Simulation summary

Compound, Case, Functional, Remark, Ga 2p binding energy relative to the average for gallium in the defect-free film [eV]
amorphous In-Ga mixed oxide with a molar In-to-Ga ratio of 1:5, "Ga atom (with a share of the trapped electrons; neighbours O at 1.81, 1.89 and 1.91 Å; nearest metal In at 2.48 Å; 2.23 Å from the defect) at an O vacancy holding one H (charge -1; as H on metal; the missing O was bonded to 1 In and 2 Ga; nearest metals In at 1.8 Å, Ga at 2.0 Å, Ga at 2.2 Å, Ga at 3.3 Å and Ga at 3.5 Å)", LAK ΔSCF on r2SCAN geometries, "not checked against measurements; a learned potential made the glass; metals trap two of the electrons, and in HSE06 such forms are almost never as stable as charge +1; without the cell's charged background, about 0.2 eV higher per unit of positive charge", -0.61
amorphous oxide with a metal composition of In:Ga:Zn = 1:4:1, "Ga atom (with a share of the trapped electrons; neighbours O at 1.91, 1.93 and 1.97 Å; nearest metal Zn at 2.56 Å; 3.16 Å from the defect) at interstitial H (charge -1; as a hydroxyl; nearest metals Ga at 2.4 Å, Ga at 2.6 Å, Zn at 2.7 Å, Ga at 2.8 Å and In at 3.0 Å)", HSE06 ΔSCF on r2SCAN geometries, "not checked against measurements; a learned potential made the glass; it may ionize in a larger cell; metals trap two of the electrons, and in HSE06 such forms are almost never as stable as charge +1; without the cell's charged background, about 0.2 eV higher per unit of positive charge", -1.24
amorphous Ga-Zn mixed oxide with a molar Ga-to-Zn ratio of 1:1, "Ga atom (neighbours O at 1.88, 1.88, 1.89 and 1.95 Å; nearest metal Zn at 3.02 Å; 2.27 Å from the defect) at an O vacancy (charge +2; the missing O was bonded to 1 Ga and 2 Zn; nearest metals Ga at 2.3 Å, Zn at 2.4 Å, Zn at 2.9 Å, Ga at 2.9 Å and Ga at 3.1 Å)", HSE06 ΔSCF on r2SCAN geometries, "not checked against measurements; a learned potential made the glass; without the cell's charged background, about 0.2 eV higher per unit of positive charge", 1.27
amorphous oxide with a metal composition of In:Ga:Zn = 3:2:1, "Ga atom (neighbours O at 1.81, 1.88 and 1.92 Å; H at 1.53 Å; nearest metal Zn at 2.75 Å; 1.53 Å from the defect) at an O vacancy with two H 2.1 and 4.1 Å away (charge +2; as one H on metal and a hydroxyl; the missing O was bonded to 1 In and 2 Ga; the metals nearest to the vacant site are Ga at 2.4 Å, In at 2.5 Å, Ga at 2.6 Å, In at 3.2 Å and In at 3.3 Å)", r2SCAN ΔSCF, "not checked against measurements; a learned potential made the glass; without the cell's charged background, about 0.2 eV higher per unit of positive charge", 0.09
amorphous oxide with a metal composition of In:Ga:Zn = 1:2:1, "Ga atom (neighbours O at 1.91, 1.95, 2.00 and 2.06 Å; H at 1.67 Å; nearest metal Zn at 2.90 Å; 1.67 Å from the defect) at an O vacancy holding two H (charge +2; as one H on metal and a hydroxyl; the missing O was bonded to 1 In, 1 Ga and 1 Zn; nearest metals Zn at 1.9 Å, Ga at 2.1 Å, In at 2.9 Å, Ga at 3.3 Å and Ga at 3.3 Å)", LAK ΔSCF on r2SCAN geometries, "not checked against measurements; a learned potential made the glass; without the cell's charged background, about 0.2 eV higher per unit of positive charge", 0.17
amorphous oxide with a metal composition of In:Ga:Zn = 2:3:1, "Ga atom (neighbours O at 1.80, 1.89 and 1.92 Å; H at 1.59 and 2.01 Å; nearest metal Ga at 2.91 Å; 1.59 Å from the defect) at an O vacancy holding two H (charge 0; as two H on metals; the missing O was bonded to 2 In and 1 Ga; nearest metals Ga at 1.8 Å, In at 2.1 Å, In at 2.5 Å, Ga at 3.0 Å and Zn at 3.0 Å)", LAK ΔSCF on r2SCAN geometries, not checked against measurements; a learned potential made the glass, 0.05
Ga2O3 (amorphous), "Ga atom (with a share of the trapped electrons; neighbours O at 1.88, 1.88 and 1.97 Å; nearest metal Ga at 2.45 Å; 3.74 Å from the defect) at interstitial H (charge -1; as a hydroxyl; nearest metals Ga at 2.3 Å, Ga at 2.5 Å, Ga at 2.7 Å, Ga at 2.8 Å and Ga at 3.0 Å)", HSE06 ΔSCF on r2SCAN geometries, "not checked against measurements; a learned potential made the glass; metals trap two of the electrons; includes a lasting rearrangement of the glass; without the cell's charged background, about 0.2 eV higher per unit of positive charge", -0.48